Relaxed structures from a DFT study of Ga on Al's site near the interface of Al2O3 on GaN(0001)

They can include metastable forms and reference structures, such as a clean host or a free molecule. Learned potentials proposed many of the starting structures, and made any amorphous part.

A periodic cell (Al51Ga76H4N75O79, charge -3, net moment 1 μB), relaxed in r2SCAN:
285
Lattice="11.4785 0 0 -0.4415 11.47 0 -0.3313 -0.3754 23.6772" pbc="T T T"
N 5.527 3.305 0.04
N 0.778 10.117 0.041
N 8.68 2.53 0.129
N 2.492 4.037 0.082
N 7.81 5.562 0.088
N 6.512 0.207 0.243
N 0.299 1.722 0.188
N 10.934 4.831 0.173
N 4.717 6.294 0.197
N 6.929 8.597 0.169
N 3.877 9.387 0.209
N 1.659 7.089 0.267
N 10.027 7.867 0.297
N 9.135 10.907 0.288
Ga 5.142 1.527 0.674
Ga 2.125 2.22 0.68
Ga 7.313 3.785 0.684
Ga 2.521 10.657 0.748
Ga 8.287 0.781 0.817
Ga 10.419 3.04 0.754
Ga 4.259 4.509 0.787
Ga 1.201 5.266 0.818
Ga 9.539 6.041 0.813
Ga 6.518 6.799 0.801
Ga 3.454 7.6 0.833
Ga 0.318 8.39 0.837
Ga 5.645 9.874 0.829
Ga 10.934 11.369 0.788
Ga 8.661 9.125 0.879
N 5.16 1.469 2.676
N 2.088 2.225 2.668
N 10.476 2.998 2.725
N 7.365 3.764 2.702
N 4.272 4.523 2.749
N 2.518 10.648 2.717
N 10.933 11.398 2.742
N 8.266 0.719 2.771
N 1.206 5.29 2.763
N 9.585 6.046 2.77
N 6.499 6.822 2.763
N 3.412 7.59 2.772
N 0.332 8.356 2.776
N 8.699 9.115 2.814
N 5.625 9.886 2.772
Ga 3.409 0.963 3.343
Ga 5.614 3.243 3.341
Ga 6.491 0.217 3.366
Ga 0.327 1.723 3.352
Ga 8.699 2.51 3.365
Ga 2.518 3.995 3.373
Ga 10.914 4.772 3.385
Ga 7.813 5.527 3.373
Ga 4.735 6.301 3.38
Ga 1.649 7.069 3.403
Ga 10.034 7.83 3.396
Ga 6.934 8.601 3.416
Ga 3.849 9.385 3.379
Ga 0.772 10.139 3.403
Ga 9.153 10.913 3.39
N 6.502 0.197 5.324
N 3.408 0.95 5.309
N 0.329 1.706 5.318
N 8.719 2.482 5.333
N 5.624 3.237 5.308
N 2.52 3.994 5.334
N 10.923 4.763 5.346
N 7.829 5.532 5.33
N 4.74 6.304 5.334
N 3.852 9.37 5.334
N 9.164 10.896 5.348
N 1.646 7.057 5.352
N 10.044 7.822 5.35
N 6.948 8.605 5.363
N 0.766 10.119 5.351
Ga 4.298 4.509 5.936
Ga 11.369 -0.072 5.991
Ga 8.271 0.695 5.971
Ga 5.171 1.46 5.956
Ga 2.084 2.21 5.978
Ga 10.488 2.975 5.978
Ga 7.388 3.749 5.961
Ga 1.204 5.272 5.992
Ga 9.594 6.036 5.974
Ga 6.514 6.811 5.964
Ga 3.413 7.581 5.962
Ga 0.326 8.333 5.993
Ga 8.729 9.108 5.982
Ga 5.618 9.889 5.971
Ga 2.527 10.642 5.977
N 8.276 0.672 7.932
N 5.166 1.454 7.909
N 2.084 2.199 7.941
N 10.502 2.955 7.942
N 7.4 3.74 7.917
N 4.307 4.512 7.882
N 9.596 6.023 7.927
N 6.53 6.819 7.911
N 3.413 7.577 7.911
N 0.334 8.313 7.947
N 8.753 9.095 7.936
N 5.62 9.893 7.923
N 2.521 10.63 7.928
N -0.093 -0.097 7.95
N 1.205 5.264 7.963
Ga 5.624 3.234 8.526
Ga 2.56 3.982 8.54
Ga 4.755 6.302 8.496
Ga 6.966 8.623 8.527
Ga 3.853 9.365 8.549
Ga 6.498 0.211 8.585
Ga 3.414 0.93 8.583
Ga 0.33 1.668 8.625
Ga 8.727 2.454 8.555
Ga 10.896 4.747 8.587
Ga 7.833 5.527 8.569
Ga 1.665 7.057 8.586
Ga 10.055 7.789 8.595
Ga 0.777 10.084 8.613
Ga 9.179 10.882 8.592
N 4.773 6.314 10.417
N 6.472 0.258 10.547
N 3.399 0.913 10.538
N 8.739 2.444 10.495
N 5.629 3.242 10.461
N 2.605 3.97 10.496
N 7.812 5.52 10.532
N 10.067 7.744 10.549
N 6.979 8.665 10.459
N 3.851 9.367 10.488
N 9.202 10.878 10.544
N 0.329 1.617 10.614
N 10.876 4.732 10.563
N 1.696 7.02 10.571
N 0.797 10.007 10.573
Ga 1.226 5.203 11.012
Ga 7.396 3.708 11.077
Ga 4.375 4.553 11.084
Ga 6.505 6.859 11.066
Ga 3.485 7.58 11.102
Ga 8.766 9.096 11.104
Ga 5.623 9.92 11.083
Ga 8.276 0.669 11.204
Ga 5.113 1.528 11.211
Ga 2.107 2.201 11.156
Ga 10.478 2.918 11.16
Ga 2.532 10.598 11.204
Ga 9.54 6.004 11.285
Ga 0.338 8.225 11.27
Ga -0.515 11.253 11.302
H 8.323 0.634 12.744
O 1.141 4.985 12.839
O 6.584 7.351 12.828
O 7.336 3.309 12.899
O 4.822 4.79 12.915
O 3.892 7.502 12.901
O 9.069 8.922 12.926
O 5.328 9.99 12.896
O 4.679 2.021 12.996
O 1.865 2.401 12.98
O 10.427 2.97 13.091
O 9.045 6.085 13.139
O -0.237 10.636 13.074
O 2.565 10.81 13.08
O 0.241 7.808 13.175
Al 8.147 7.614 13.663
Al 5.648 3.328 13.79
Al 0.581 3.516 13.796
Al 5.315 8.372 13.819
Al 8.772 2.855 13.925
Al 4.05 6.053 13.924
Al 0.855 6.326 13.95
Al 4.149 10.882 13.986
Al 10.578 9.151 14.075
Al 1.134 11.126 14.275
Al 3.005 2.348 14.374
O -0.249 5.176 14.832
O 2.454 6.17 14.757
O 6.977 8.571 14.824
O 8.749 1.31 14.853
Al 9.368 5.694 14.932
O 5.572 0.494 14.976
O 0.449 0.848 15.043
O 4.188 3.615 15
O 4.279 9.409 14.997
O 5.087 6.848 15.073
O 9.674 7.604 15.077
O 3.121 0.696 15.174
O 6.7 2.934 15.249
O 9.005 3.986 15.195
O 0.743 9.631 15.231
O 9.478 10.21 15.219
O 1.529 3.086 15.285
Al 10.239 0.456 15.438
Al 7.077 1.138 15.613
O 7.523 5.888 15.602
Al 7.997 9.557 15.909
Al 6.523 7.269 16.128
Al 7.495 4.186 16.321
Al 4.541 0.832 16.503
Al 2.437 6.483 16.501
O 7.173 10.96 16.452
Al 0.745 2 16.624
Al -0.123 5.073 16.649
Al 4.332 3.959 16.737
Al 4.108 9.143 16.687
O 0.743 6.571 16.82
O 2.632 8.199 16.834
O 9.748 5.804 16.896
Al 1.003 9.041 16.873
O 10.617 1.138 17.002
Al 9.652 7.583 17.024
O 7.974 8.161 17.012
O 6.185 1.362 17.223
O 3.852 2.351 17.289
O 0.275 3.594 17.431
O 5.901 4.52 17.374
O 3.207 5.2 17.422
O 5.354 8.028 17.364
O 10.796 8.881 17.396
O 3.999 10.742 17.467
O 8.447 3.883 17.821
Al 7.133 0.162 18.005
O 1.608 1.377 18.144
O 1.585 9.822 18.46
O 8.512 0.932 18.599
Al 10.237 0.834 18.692
Al 9.058 5.388 18.661
O 9.711 7.194 18.938
Al 3.273 2.296 18.969
Al 5.075 7.658 19.081
Al 10.274 9.322 19.065
O 8.639 9.847 19.087
Al 1.566 -0.063 19.209
Al 5.91 4.627 19.218
O -0.616 11.018 19.204
Ga 8.312 2.683 19.343
Al 0.262 3.509 19.296
O 10.737 5.01 19.345
O 5.901 10.698 19.253
O 2.134 3.665 19.406
Al 2.922 5.306 19.394
O 4.639 5.995 19.428
O 1.668 6.638 19.444
O 3.738 8.785 19.432
Al 4.109 10.622 19.395
O 10.529 2.306 19.532
O 3.435 0.584 19.633
O 4.8 3.263 19.703
O 7.516 5.347 19.717
Al 1.935 8.432 19.658
Al -0.211 6.676 19.801
Al 7.176 9.646 19.862
O 6.457 8.089 19.996
O 0.1 8.511 20.052
O 1.586 -0.303 21.111
O 0.501 3.724 21.326
O 3.042 5.154 21.323
O 3.96 10.588 21.347
O 10.754 6.356 21.54
O 2.008 8.63 21.484
O 9.279 0.716 21.566
O 6.494 1.827 21.641
O 3.347 2.292 21.573
Al 5.174 2.92 21.598
O 5.806 4.758 21.558
O 7.3 9.76 21.622
Al 3.165 0.457 21.67
O 8.922 4.004 21.715
Al 7.589 5.21 21.672
O 10.039 9.305 21.74
Al 8.221 2.098 21.829
Al 2.187 3.669 21.848
O 8.006 6.98 21.769
O 4.805 7.64 21.784
Al 0.447 9.603 21.762
Al 6.612 8.116 21.905
Al 10.58 4.564 21.972
Al 4.477 5.892 22.011
Al 3.632 8.986 22.034
Al 9.617 7.58 22.143
Al 8.788 10.583 22.111
H -0.119 1.318 22.844
H 6.218 -0.141 22.897
H 1.33 6.734 22.924
N 3.072 0.531 23.652

A periodic cell (Al51Ga76H4N75O79, charge -2), relaxed in r2SCAN:
285
Lattice="11.4785 0 0 -0.4415 11.47 0 -0.3313 -0.3754 23.6772" pbc="T T T"
N 8.68 2.53 0.14
N 5.528 3.304 0.054
N 2.492 4.037 0.088
N 7.809 5.562 0.1
N 0.777 10.117 0.05
N 0.299 1.722 0.199
N 10.933 4.83 0.18
N 4.715 6.294 0.207
N 6.928 8.597 0.176
N 3.875 9.387 0.214
N 6.512 0.207 0.252
N 1.658 7.089 0.276
N 10.025 7.866 0.306
N 9.133 10.906 0.297
Ga 5.141 1.526 0.675
Ga 2.125 2.222 0.682
Ga 7.312 3.785 0.687
Ga 2.52 10.657 0.75
Ga 8.287 0.781 0.82
Ga 10.418 3.04 0.757
Ga 4.259 4.508 0.79
Ga 1.2 5.266 0.82
Ga 9.538 6.04 0.815
Ga 6.517 6.799 0.804
Ga 3.453 7.601 0.836
Ga 0.316 8.39 0.84
Ga 5.643 9.874 0.83
Ga 10.932 11.368 0.791
Ga 8.659 9.125 0.882
N 5.16 1.468 2.685
N 2.087 2.226 2.676
N 10.477 2.997 2.734
N 7.365 3.763 2.712
N 2.518 10.647 2.724
N 10.933 11.398 2.749
N 8.266 0.718 2.778
N 4.271 4.523 2.758
N 1.206 5.289 2.769
N 9.586 6.045 2.778
N 6.498 6.822 2.77
N 3.411 7.591 2.779
N 0.331 8.355 2.784
N 8.699 9.114 2.821
N 5.624 9.885 2.778
Ga 3.409 0.963 3.343
Ga 5.614 3.242 3.34
Ga 6.491 0.216 3.366
Ga 0.327 1.723 3.353
Ga 8.699 2.509 3.366
Ga 2.518 3.995 3.375
Ga 10.914 4.772 3.387
Ga 7.813 5.527 3.373
Ga 4.735 6.302 3.38
Ga 1.648 7.068 3.404
Ga 10.033 7.83 3.395
Ga 6.933 8.601 3.416
Ga 3.849 9.385 3.378
Ga 0.772 10.138 3.404
Ga 9.153 10.912 3.39
N 6.502 0.197 5.327
N 3.406 0.95 5.313
N 0.329 1.705 5.323
N 8.721 2.482 5.338
N 5.624 3.237 5.311
N 2.519 3.994 5.339
N 7.829 5.532 5.333
N 4.74 6.306 5.337
N 3.851 9.371 5.336
N 10.923 4.763 5.35
N 1.646 7.056 5.356
N 10.044 7.822 5.353
N 6.948 8.606 5.366
N 0.766 10.118 5.354
N 9.165 10.896 5.351
Ga 4.298 4.51 5.934
Ga 11.37 -0.072 5.99
Ga 8.271 0.695 5.969
Ga 5.171 1.46 5.954
Ga 2.084 2.209 5.979
Ga 10.489 2.975 5.978
Ga 7.389 3.749 5.958
Ga 1.204 5.272 5.992
Ga 9.593 6.036 5.972
Ga 6.514 6.811 5.962
Ga 3.413 7.582 5.961
Ga 0.326 8.333 5.992
Ga 8.729 9.108 5.98
Ga 5.618 9.889 5.968
Ga 2.527 10.642 5.976
N -0.091 -0.097 7.949
N 8.279 0.671 7.929
N 5.166 1.454 7.905
N 2.084 2.2 7.941
N 10.506 2.954 7.942
N 7.403 3.74 7.914
N 4.307 4.512 7.879
N 9.597 6.022 7.925
N 6.531 6.818 7.909
N 3.414 7.577 7.909
N 0.336 8.313 7.945
N 8.754 9.094 7.934
N 5.621 9.891 7.919
N 2.522 10.63 7.925
N 1.205 5.263 7.964
Ga 5.626 3.234 8.52
Ga 2.563 3.982 8.539
Ga 4.756 6.302 8.493
Ga 6.966 8.622 8.524
Ga 3.854 9.365 8.545
Ga 6.499 0.21 8.579
Ga 3.415 0.931 8.581
Ga 0.332 1.667 8.625
Ga 8.728 2.454 8.552
Ga 10.895 4.748 8.585
Ga 7.833 5.527 8.565
Ga 1.666 7.058 8.584
Ga 10.056 7.789 8.592
Ga 0.778 10.083 8.61
Ga 9.18 10.881 8.59
N 5.631 3.244 10.45
N 4.774 6.313 10.412
N 6.475 0.257 10.535
N 3.398 0.914 10.531
N 8.741 2.446 10.488
N 2.603 3.972 10.491
N 7.812 5.521 10.525
N 10.067 7.744 10.542
N 6.979 8.665 10.453
N 3.851 9.368 10.481
N 9.204 10.879 10.538
N 0.332 1.619 10.611
N 10.877 4.734 10.556
N 1.696 7.022 10.563
N 0.798 10.007 10.566
Ga 1.226 5.206 11.01
Ga 7.396 3.708 11.073
Ga 4.376 4.551 11.081
Ga 6.506 6.859 11.066
Ga 3.488 7.582 11.097
Ga 8.765 9.096 11.104
Ga 5.624 9.92 11.082
Ga 8.277 0.67 11.201
Ga 5.12 1.525 11.2
Ga 2.112 2.202 11.161
Ga 10.478 2.919 11.16
Ga 2.534 10.599 11.201
Ga 9.539 6.006 11.282
Ga 0.338 8.227 11.266
Ga -0.515 11.253 11.3
H 8.325 0.628 12.739
O 1.137 4.992 12.832
O 6.589 7.353 12.823
O 7.338 3.311 12.889
O 4.814 4.783 12.909
O 3.896 7.504 12.891
O 9.072 8.919 12.919
O 5.325 9.997 12.89
O 4.699 2.003 12.975
O 1.866 2.412 12.979
O 10.424 2.975 13.081
O 9.053 6.083 13.128
O -0.236 10.637 13.065
O 2.562 10.808 13.07
O 0.244 7.807 13.16
Al 8.15 7.612 13.665
Al 5.646 3.314 13.784
Al 0.572 3.53 13.798
Al 5.317 8.38 13.819
Al 8.766 2.856 13.926
Al 4.055 6.057 13.915
Al 0.858 6.331 13.951
Al 4.145 10.893 13.986
Al 10.578 9.15 14.077
Al 1.134 11.119 14.276
Al 2.983 2.345 14.392
O 2.461 6.168 14.747
O 8.751 1.307 14.843
O -0.243 5.171 14.825
O 6.978 8.575 14.818
Al 9.371 5.693 14.93
O 5.574 0.499 14.978
O 0.452 0.84 15.045
O 4.187 3.595 14.994
O 4.279 9.416 14.991
O 5.09 6.851 15.064
O 9.675 7.601 15.067
O 3.123 0.686 15.162
O 6.71 2.934 15.238
O 9.01 3.986 15.193
O 0.737 9.616 15.221
O 9.476 10.209 15.214
O 1.517 3.086 15.286
Al 10.239 0.455 15.437
Al 7.081 1.138 15.613
O 7.528 5.891 15.59
Al 7.995 9.561 15.909
Al 6.525 7.269 16.124
Al 7.497 4.187 16.316
Al 4.548 0.832 16.506
Al 2.447 6.486 16.492
O 7.177 10.965 16.455
Al 0.737 2.003 16.631
Al -0.116 5.08 16.646
Al 4.33 3.956 16.732
Al 4.112 9.148 16.683
O 0.747 6.585 16.792
O 2.639 8.2 16.827
O 9.753 5.804 16.892
Al 1.001 9.024 16.867
O 10.61 1.146 17
Al 9.649 7.581 17.025
O 7.974 8.16 17.007
O 6.189 1.368 17.222
O 3.849 2.348 17.285
O 0.279 3.602 17.436
O 5.899 4.521 17.363
O 3.203 5.197 17.414
O 5.355 8.028 17.361
O 10.793 8.88 17.392
O 4.002 10.744 17.468
O 8.443 3.886 17.821
Al 7.133 0.167 18.009
O 1.606 1.378 18.145
O 1.582 9.816 18.456
O 8.513 0.931 18.609
Al 10.237 0.835 18.691
Al 9.057 5.387 18.662
O 9.708 7.19 18.935
Al 3.27 2.294 18.967
Al 5.074 7.658 19.078
Al 10.275 9.326 19.061
O 8.639 9.842 19.094
Al 1.566 -0.067 19.207
Al 5.909 4.626 19.207
O -0.616 11.02 19.201
Ga 8.323 2.684 19.348
Al 0.261 3.512 19.301
O 5.901 10.7 19.256
O 2.135 3.665 19.413
O 10.732 5.008 19.357
Al 2.92 5.308 19.395
O 4.637 5.993 19.424
O 1.662 6.638 19.438
O 3.736 8.785 19.438
Al 4.109 10.621 19.398
O 10.527 2.308 19.532
O 3.432 0.583 19.635
O 4.802 3.262 19.701
O 7.511 5.344 19.72
Al 1.932 8.431 19.659
Al -0.217 6.677 19.807
Al 7.175 9.646 19.865
O 6.452 8.089 20.001
O 0.094 8.512 20.055
O 1.584 -0.304 21.114
O 0.5 3.723 21.333
O 3.039 5.158 21.327
O 3.958 10.589 21.353
O 10.752 6.358 21.548
O 2.004 8.627 21.488
O 9.284 0.719 21.581
O 3.351 2.293 21.581
Al 5.174 2.922 21.592
O 5.802 4.758 21.57
O 7.299 9.759 21.628
Al 3.164 0.457 21.67
O 6.495 1.831 21.651
O 8.919 4.005 21.724
Al 7.585 5.209 21.667
Al 8.222 2.101 21.833
Al 2.188 3.669 21.848
O 8.003 6.978 21.776
O 4.804 7.639 21.794
O 10.039 9.305 21.754
Al 0.444 9.602 21.763
Al 6.61 8.115 21.906
Al 10.578 4.565 21.974
Al 4.475 5.892 22.017
Al 3.629 8.985 22.035
Al 9.614 7.58 22.149
Al 8.786 10.582 22.116
H 6.218 -0.141 22.905
H -0.12 1.317 22.855
H 1.329 6.735 22.933
N 3.071 0.532 23.66

A periodic cell (Al51Ga76H4N75O79, charge -1, net moment 1 μB), relaxed in r2SCAN:
285
Lattice="11.4785 0 0 -0.4415 11.47 0 -0.3313 -0.3754 23.6772" pbc="T T T"
N 0.789 10.121 0.013
N 8.749 2.513 0.129
N 2.579 4.027 0.053
N 10.986 4.822 0.135
N 7.895 5.539 0.059
N 6.559 0.195 0.203
N 0.347 1.721 0.177
N 4.758 6.294 0.186
N 1.699 7.092 0.24
N 6.959 8.587 0.163
N 3.897 9.404 0.174
N 10.06 7.87 0.298
N 9.16 10.897 0.286
Ga 5.179 1.511 0.633
Ga 2.167 2.222 0.675
Ga 7.397 3.78 0.7
Ga 4.361 4.477 0.733
Ga 2.539 10.674 0.714
Ga 8.325 0.762 0.833
Ga 10.499 3.041 0.777
Ga 1.266 5.264 0.79
Ga 9.61 6.042 0.818
Ga 6.572 6.779 0.787
Ga 3.488 7.609 0.822
Ga 0.358 8.392 0.83
Ga 5.663 9.861 0.823
Ga 10.965 11.371 0.788
Ga 8.69 9.116 0.891
N 5.197 1.466 2.63
N 2.124 2.224 2.65
N 10.517 2.996 2.724
N 7.409 3.756 2.686
N 4.331 4.503 2.695
N 1.251 5.283 2.733
N 6.543 6.808 2.739
N 2.547 10.651 2.684
N 10.962 11.397 2.733
N 8.296 0.716 2.766
N 9.629 6.039 2.762
N 3.449 7.586 2.754
N 0.368 8.354 2.764
N 8.729 9.11 2.813
N 5.653 9.88 2.756
Ga 3.445 0.96 3.326
Ga 5.654 3.229 3.332
Ga 2.568 3.992 3.349
Ga 6.517 0.21 3.357
Ga 0.368 1.717 3.353
Ga 8.74 2.504 3.37
Ga 10.962 4.77 3.387
Ga 7.856 5.522 3.372
Ga 4.772 6.288 3.355
Ga 1.684 7.065 3.392
Ga 10.071 7.828 3.394
Ga 6.962 8.592 3.408
Ga 3.872 9.385 3.366
Ga 0.806 10.138 3.395
Ga 9.187 10.907 3.393
N 6.524 0.193 5.311
N 3.435 0.946 5.291
N 0.356 1.702 5.314
N 8.746 2.48 5.326
N 5.65 3.23 5.292
N 2.552 3.991 5.311
N 10.952 4.759 5.341
N 7.855 5.525 5.321
N 4.764 6.295 5.311
N 1.671 7.052 5.339
N 10.069 7.819 5.343
N 3.871 9.367 5.318
N 0.792 10.117 5.34
N 9.191 10.892 5.342
N 6.97 8.597 5.351
Ga 4.323 4.503 5.93
Ga -0.082 -0.075 5.991
Ga 8.296 0.691 5.96
Ga 5.192 1.455 5.951
Ga 2.113 2.208 5.968
Ga 10.515 2.97 5.976
Ga 7.41 3.743 5.956
Ga 1.235 5.268 5.982
Ga 9.618 6.033 5.968
Ga 6.533 6.802 5.954
Ga 3.439 7.576 5.95
Ga 0.352 8.332 5.985
Ga 8.75 9.103 5.973
Ga 5.637 9.88 5.956
Ga 2.551 10.641 5.971
N 8.299 0.671 7.914
N 5.179 1.449 7.904
N 2.099 2.198 7.933
N 10.514 2.949 7.94
N 7.406 3.734 7.909
N 4.318 4.503 7.881
N 9.603 6.02 7.92
N 6.538 6.81 7.902
N 3.429 7.576 7.905
N 0.348 8.316 7.94
N 8.765 9.093 7.925
N 5.633 9.882 7.906
N 2.536 10.631 7.923
N -0.075 -0.098 7.951
N 1.22 5.26 7.955
Ga 6.523 0.199 8.549
Ga 8.731 2.453 8.546
Ga 5.635 3.227 8.528
Ga 2.569 3.976 8.541
Ga 4.764 6.295 8.491
Ga 6.979 8.614 8.511
Ga 3.865 9.368 8.543
Ga 3.424 0.931 8.585
Ga 0.348 1.668 8.621
Ga 10.905 4.746 8.567
Ga 7.837 5.518 8.561
Ga 1.676 7.056 8.57
Ga 10.066 7.789 8.581
Ga 0.795 10.084 8.614
Ga 9.194 10.879 8.582
N 4.767 6.303 10.421
N 6.987 8.652 10.445
N 6.513 0.234 10.497
N 3.403 0.925 10.548
N 8.723 2.451 10.49
N 5.623 3.228 10.477
N 2.592 3.966 10.508
N 10.868 4.732 10.54
N 7.797 5.508 10.528
N 10.067 7.746 10.537
N 3.854 9.379 10.491
N 9.21 10.875 10.538
N 0.337 1.627 10.625
N 1.69 7.024 10.559
N 0.806 10.015 10.583
Ga 1.213 5.21 10.99
Ga 10.463 2.921 11.124
Ga 7.381 3.703 11.108
Ga 4.363 4.543 11.079
Ga 6.5 6.858 11.057
Ga 3.478 7.586 11.076
Ga 8.768 9.093 11.097
Ga 5.641 9.915 11.053
Ga 8.29 0.666 11.19
Ga 5.164 1.472 11.161
Ga 2.109 2.205 11.194
Ga 9.53 6.005 11.247
Ga 2.534 10.614 11.236
Ga 0.335 8.232 11.251
Ga -0.515 11.264 11.291
H 8.356 0.683 12.736
O 1.051 5.015 12.819
O 6.529 7.367 12.822
O 7.284 3.291 12.948
O 3.863 7.516 12.882
O 9.046 8.911 12.93
O 5.37 10.059 12.875
O 4.939 1.643 13.025
O 1.817 2.453 13.044
O 4.728 4.682 12.951
O 10.355 2.972 13.067
O 8.999 6.082 13.092
O -0.265 10.688 13.082
O 2.556 10.909 13.113
O 0.206 7.845 13.172
Al 8.095 7.608 13.648
Al 5.578 3.179 13.798
Al 0.441 3.587 13.767
Al 5.256 8.433 13.797
Al 8.735 2.802 13.908
Al 4.01 6.061 13.886
Al 0.789 6.354 13.934
Al 4.244 11.093 13.874
Al 10.554 9.182 14.05
Al 1.068 11.17 14.291
Al 2.704 2.432 14.58
O 2.396 6.164 14.727
O -0.348 5.179 14.796
Al 9.297 5.665 14.848
O 6.924 8.578 14.825
O 8.646 1.319 14.912
O 4.239 9.525 14.93
O 4.052 3.517 15.006
O 5.011 6.868 15.064
O 9.637 7.528 15.094
O 5.511 0.512 15.238
O 0.278 0.832 15.158
O 2.925 0.784 15.25
O 8.939 3.947 15.203
O 0.691 9.67 15.226
O 9.434 10.164 15.219
O 6.543 2.938 15.369
O 1.251 3.154 15.353
O 7.497 5.899 15.501
Al 10.071 0.406 15.554
Al 7.044 1.18 15.809
Al 7.969 9.5 15.92
Al 6.459 7.247 16.095
Al 7.44 4.23 16.273
Al 4.282 0.755 16.479
Al 2.36 6.479 16.471
O 7.284 10.983 16.506
Al -0.19 4.973 16.608
Al 4.031 9.162 16.598
Al 0.479 1.953 16.656
Al 4.345 3.991 16.701
O 0.673 6.453 16.829
O 2.542 8.208 16.799
Al 0.931 9.112 16.869
O 9.658 5.67 16.983
Al 9.614 7.485 17.002
O 7.928 8.086 17.009
O 10.365 1.118 17.158
O 3.981 2.338 17.323
O 5.858 4.77 17.26
O 5.296 8.094 17.318
O 3.17 5.193 17.378
O 10.726 8.838 17.361
O 0.124 3.536 17.532
O 3.901 10.745 17.465
O 6.524 1.382 17.563
O 1.583 1.222 17.926
O 8.137 3.765 17.935
Al 7.527 -0.024 18.174
O 1.503 9.853 18.448
Al 2.93 2.124 18.702
Al 9.028 5.234 18.693
O 9.669 7.233 18.947
O 8.423 9.998 18.882
Al 10.184 0.938 18.951
Ga 7.122 2.489 19.015
Al 5.016 7.755 19.031
Al 10.124 9.261 19.013
O 8.451 1.149 19.117
Al 5.962 4.94 19.088
Al 1.378 -0.084 19.23
O 5.876 10.67 19.241
O 10.7 10.939 19.218
O 2.219 3.638 19.3
Al 2.899 5.348 19.33
Al 4.067 10.662 19.348
Al 0.324 3.555 19.391
O 10.665 4.966 19.438
O 4.6 6.077 19.351
O 1.626 6.639 19.418
O 3.678 8.832 19.42
O 5.428 3.321 19.546
O 3.348 0.626 19.595
Al 1.875 8.455 19.632
O -0.284 2.024 19.774
O 7.563 5.344 19.763
Al -0.255 6.692 19.792
Al 7.1 9.579 19.868
O 6.442 8.016 19.965
O 0.054 8.52 20.019
O 1.556 -0.277 21.093
O 6.939 2.233 21.133
O 3.122 5.168 21.233
O 0.655 3.896 21.302
O 3.957 10.651 21.294
O 3.568 2.378 21.477
Al 5.377 3.033 21.534
O 10.759 6.386 21.54
O 1.992 8.662 21.451
Al 3.171 0.522 21.605
O 9.418 0.707 21.58
O 9.023 3.924 21.581
O 5.833 4.861 21.594
O 7.319 9.743 21.594
Al 7.639 5.194 21.699
O 10.009 9.302 21.697
Al 0.43 9.617 21.739
Al 2.325 3.693 21.844
O 8.024 6.976 21.764
O 4.802 7.689 21.766
Al 8.519 2.151 21.919
Al 10.659 4.602 21.939
Al 6.619 8.09 21.925
Al 4.487 5.948 22.015
Al 3.62 9.036 21.995
Al 8.804 10.575 22.126
Al 9.625 7.589 22.156
H -0.063 1.306 22.833
H 6.271 -0.239 22.861
H 1.362 6.752 22.896
N 3.102 0.558 23.588
N 5.342 2.883 23.596
